With r²SCAN+rVV10, we obtain for the reaction Ru(EtCp)(dmpd) → Ru(dmpd)* + EtCp* (Ru(EtCp)(dmpd) = (2,4-dimethylpentadienyl)(ethylcyclopentadienyl)ruthenium) on clean Cu(111) (0.88 nm² surface unit cell) (remark: not checked against measurements) a ΔE$_{r}$ for forming the adsorbed products from the non-interacting reactants of -0.92 eV.
Calculations on *MoO$_{2}$(NH$_{3}$)Cl → *MoO$_{2}$(HCl)(NH$_{2}$) on β-Mo$_{2}$N(001) (Mo/N termination) with RPBE//rev-vdW-DF2 (remark: this method puts whole depositions too far uphill; a bond is so stretched that an adsorbate may be little more than its pieces) yield a reaction energy with each species adsorbed separately of 1.35 eV.
With RPBE//rev-vdW-DF2, we obtain for the dissociation step *SiH$_{2}$CH$_{3}$ → *CH$_{3}$ + *SiH$_{2}$ on the (100) facet of CoSi terminated by both Co and Si (remark: not checked against measurements) a reaction energy with each species adsorbed separately of 0.36 eV.
With r²SCAN+rVV10//rev-vdW-DF2, we obtain for the reaction cyclo[CH(Si)CHCHCHCH]* → (Cp)* + Si* on Si-terminated NiSi2(111) (remark: not checked against measurements) a reaction energy with each species adsorbed separately of -0.05 eV.
With optB88-vdW//rev-vdW-DF2, we obtain for SiHF$_{2}$(a) → SiHF(a) + F(a) on the Mo(321) facet (remark: not checked against measurements) a reaction energy with each species adsorbed separately of -0.63 eV.
With r²SCAN+rVV10, we obtain for the reaction Ru(EtCp)2 → C14H17Ru* + H* (by C-H scission; Ru(EtCp)2 = bis(ethylcyclopentadienyl)ruthenium) at a full inhibitor layer of trimethoxy(propyl)silane (bound by Si(nPr)(OMe)3 → SiC6H15O3* + ½ H2; 1.9 per nm²) on clean Ru(0001) (1.57 nm² surface unit cell) (remark: not checked against measurements) a ΔE$_{r}$ for forming the adsorbed products from the non-interacting reactants of -0.17 eV.
Calculations on c-[CH$_{2}$CH$_{2}$CHCHCH$_{2}$CHCHCH]* + O* → c-[CH$_{2}$CHCHCHCH$_{2}$CHCHCH]* + OH* on Rh(111) with r²SCAN+rVV10//rev-vdW-DF2 (remark: not checked against measurements; the slab's lower magnetic state isn't used) yield a reaction energy with each species adsorbed separately of -0.21 eV.
With rev-vdW-DF2, we obtain for CH$_{4}$(a) → CH$_{3}$(a) + H(a) on the Ir(211) facet (remark: not checked against measurements) a reaction energy with each species adsorbed separately of -0.80 eV.